* gaseous HfCpH⁻, doublet, anion of: (cyclopentadienyl)hydridohafnium: PBE0-D3(BJ)//ωB97X-D3(BJ) Eel(quartet) − Eel(doublet) 0.13 eV
* gaseous TaOBr⁻, doublet, anion of: bromooxotantalum: ωB97M-V//ωB97X-D3(BJ) Eel(quartet) − Eel(doublet) 0.38 eV